Calculated properties

Formula & System & Method & Average O–C bond length over 2 bonds to the defect O [angstrom] & net integrated spin magnetization [μ_B] \\
\hline
diamond (C) & O$_{\mathrm{C}}$–Sn$_{\mathrm{C}}$ center, q = +1, point group Cs & r²SCAN & 1.453 & 1 \\